Simulation summary

Calculations on a (110)-oriented chalcopyrite MgGeP₂ surface (4.1-Å-thick slab) with SCAN (remark: doubtful: it includes the strain energy of another functional's geometry) yield a γ_surf of 0.70 J m-2.

Calculations on a sheet of Sb2SeS2 with DFT (PBE) yield an average nearest-neighbor distance of 2.556 Å, a vertical distance between the top and bottom atoms of 5.314 Å, a cell parameter a of 7.834 Å, a unit-cell parameter b of 10.97 Å, a mean nearest-neighbour distance of S of 2.527 Å and a mean nearest-neighbour distance of Se of 2.694 Å.